First-principles data

At the r²SCAN with a full core hole level, an O atom (neighbours Ga at 1.85 Å (which has 4 O), Ga at 2.01 Å (5 O), In at 2.08 Å (5 O)) in a-InGaZnO4 obtained at a quenching rate of 270 K ps⁻¹ (defect-free quenched configuration #8, spectral broadening 1 eV, measured ZnO peak used as the energy calibration standard) (remark: not checked against measurements; a learned potential made the glass) shows a σ_peak (O K-edge absorption, 1st of 2 peaks) of 1.33 Mb and an O K-edge XAS intensity at the top of peak 2 of 2 (as a cross section) of 0.45 Mb.
At the r²SCAN with a full core hole level, an O atom (neighbours Ga at 1.78 Å (which has 4 O), In at 2.05 Å (5 O), In at 2.18 Å (6 O)) in amorphous InGaZnO_x (In/Ga/Zn molar ratio 2/3/1) (defect-free quenched configuration #5, spectral broadening 1 eV, measured ZnO peak used as the energy calibration standard) (remark: not checked against measurements; a learned potential made the glass) shows a σ_peak (O K-edge absorption, 1st of 3 peaks) of 1.05 Mb, an O K-edge XAS intensity at the top of peak 2 of 3 (as a cross section) of 0.73 Mb and a peak absorption cross section σ_peak at the oxygen K edge (3rd peak out of 3) of 0.62 Mb.
According to r²SCAN with a full core hole, an O atom (neighbours Ga at 1.83 Å (which has 4 O), Ga at 1.84 Å (5 O), Zn at 2.02 Å (4 O)) in amorphous GaZnO_x (Ga/Zn = 2/1) (defect-free quenched configuration #4, spectral broadening 1 eV, measured ZnO peak used as the energy calibration standard) (remark: not checked against measurements; a learned potential made the glass) has a σ_peak (O K-edge absorption, 1st of 2 peaks) of 1.17 Mb and an O K-edge XAS intensity at the top of peak 2 of 2 (as a cross section) of 1.10 Mb.
At the LAK with a full core hole on r²SCAN geometries level, an O atom (neighbours Ga at 1.83 Å (which has 4 O), Ga at 1.95 Å (5 O), Zn at 2.07 Å (4 O)) in amorphous GaZnO_x (Ga/Zn = 5/1) (defect-free quenched configuration #3, spectral broadening 1 eV, measured ZnO peak used as the energy calibration standard) (remark: not checked against measurements; a learned potential made the glass) shows a σ_peak (O K-edge absorption, 1st of 2 peaks) of 1.23 Mb and an O K-edge XAS intensity at the top of peak 2 of 2 (as a cross section) of 0.59 Mb.
According to r²SCAN with half a core hole, an O atom (neighbours Zn at 2.03 Å (which has 4 O), Zn at 2.10 Å (5 O), In at 2.10 Å (5 O), In at 2.10 Å (6 O)) in amorphous InZnO_x (In/Zn = 2/1) (defect-free quenched configuration #1, spectral broadening 1 eV, measured ZnO peak used as the energy calibration standard) (remark: not checked against measurements; a learned potential made the glass) has a σ_peak (O K-edge absorption, 1st of 3 peaks) of 0.84 Mb, an O K-edge XAS intensity at the top of peak 2 of 3 (as a cross section) of 1.01 Mb and a peak absorption cross section σ_peak at the oxygen K edge (3rd peak out of 3) of 0.87 Mb.
According to r²SCAN with half a core hole, an O atom (neighbours Ga at 1.83 Å (which has 4 O), Zn at 1.95 Å (4 O), In at 2.08 Å (6 O); 1.52 Å from the defect) at an O vacancy (charge +2; the missing O was bonded to 2 In and 1 Ga; nearest metals Ga at 2.2 Å, In at 2.3 Å, In at 2.4 Å, Zn at 3.0 Å and In at 3.0 Å) in amorphous InGaZnO_x (In/Ga/Zn molar ratio 4/1/1) (1 eV smearing, energy calibration from the experimental ZnO peak position) (remark: not checked against measurements; a learned potential made the glass; includes a lasting rearrangement of the glass) has a σ_peak (O K-edge absorption, 1st of 3 peaks) of 1.27 Mb, an O K-edge XAS intensity at the top of peak 2 of 3 (as a cross section) of 0.58 Mb and a peak absorption cross section σ_peak at the oxygen K edge (3rd peak out of 3) of 0.56 Mb.
According to r²SCAN with a full core hole, an O atom (neighbours Ga at 1.85 Å (which has 4 O), Ga at 1.85 Å (4 O), Zn at 2.21 Å (4 O), Zn at 2.36 Å (5 O)) in amorphous GaZnO_x (Ga/Zn = 1/1) (defect-free quenched configuration #4, spectral broadening 1 eV, measured ZnO peak used as the energy calibration standard) (remark: not checked against measurements; a learned potential made the glass) has a σ_peak (O K-edge absorption, 1st of 6 peaks) of 0.95 Mb, an O K-edge XAS intensity at the top of peak 2 of 6 (as a cross section) of 0.95 Mb, a peak absorption cross section σ_peak at the oxygen K edge (3rd peak out of 6) of 0.88 Mb, an O K-edge absorption cross section at the 4th of 6 peaks of 0.90 Mb, an O K-edge absorption cross section at the 5th of 6 peaks of 0.63 Mb and an O K-edge absorption cross section at the 6th of 6 peaks of 0.40 Mb.
According to r²SCAN with half a core hole, an O atom (neighbours In at 2.11 Å (which has 6 O), In at 2.16 Å (6 O), Zn at 2.27 Å (5 O), In at 2.32 Å (6 O)) in amorphous InGaZnO_x (In/Ga/Zn molar ratio 3/2/1) (defect-free quenched configuration #3, spectral broadening 1 eV, measured ZnO peak used as the energy calibration standard) (remark: not checked against measurements; a learned potential made the glass) has a σ_peak (O K-edge absorption, 1st of 3 peaks) of 1.23 Mb, an O K-edge XAS intensity at the top of peak 2 of 3 (as a cross section) of 0.92 Mb and a peak absorption cross section σ_peak at the oxygen K edge (3rd peak out of 3) of 0.32 Mb.
At the r²SCAN with half a core hole level, an O atom (neighbours Zn at 1.98 Å (which has 5 O), In at 2.05 Å (5 O), In at 2.14 Å (6 O), In at 2.21 Å (6 O)) in amorphous InGaZnO_x (In/Ga/Zn molar ratio 1/3/2) (defect-free quenched configuration #6, spectral broadening 1 eV, measured ZnO peak used as the energy calibration standard) (remark: not checked against measurements; a learned potential made the glass) shows a σ_peak (O K-edge absorption, 1st of 3 peaks) of 0.98 Mb, an O K-edge XAS intensity at the top of peak 2 of 3 (as a cross section) of 0.76 Mb and a peak absorption cross section σ_peak at the oxygen K edge (3rd peak out of 3) of 1.07 Mb.
At the LAK with a full core hole on r²SCAN geometries level, an O atom (neighbours Ga at 1.84 Å (which has 4 O), Ga at 1.86 Å (4 O), Ga at 2.00 Å (5 O)) in amorphous InGaO_x (In/Ga = 1/2) (defect-free quenched configuration #5, spectral broadening 1 eV, measured ZnO peak used as the energy calibration standard) (remark: not checked against measurements; a learned potential made the glass) shows a σ_peak (O K-edge absorption, 1st of 3 peaks) of 0.92 Mb, an O K-edge XAS intensity at the top of peak 2 of 3 (as a cross section) of 0.72 Mb and a peak absorption cross section σ_peak at the oxygen K edge (3rd peak out of 3) of 0.46 Mb.
According to LAK with a full core hole on r²SCAN geometries, an O atom (neighbours Zn at 1.98 Å (which has 4 O), In at 2.13 Å (4 O), In at 2.14 Å (6 O), In at 2.23 Å (6 O)) in amorphous InZnO_x (In/Zn = 5/1) (defect-free quenched configuration #4, spectral broadening 1 eV, measured ZnO peak used as the energy calibration standard) (remark: not checked against measurements; a learned potential made the glass) has a σ_peak (O K-edge absorption, 1st of 2 peaks) of 1.12 Mb and an O K-edge XAS intensity at the top of peak 2 of 2 (as a cross section) of 0.98 Mb.
According to LAK with a full core hole on r²SCAN geometries, an O atom (neighbours Ga at 1.81 Å (which has 4 O), Ga at 1.86 Å (4 O), Ga at 2.11 Å (5 O)) in amorphous InGaO_x (In/Ga = 1/5) (defect-free quenched configuration #6, spectral broadening 1 eV, measured ZnO peak used as the energy calibration standard) (remark: not checked against measurements; a learned potential made the glass) has a σ_peak (O K-edge absorption, 1st of 3 peaks) of 1.08 Mb, an O K-edge XAS intensity at the top of peak 2 of 3 (as a cross section) of 0.87 Mb and a peak absorption cross section σ_peak at the oxygen K edge (3rd peak out of 3) of 0.46 Mb.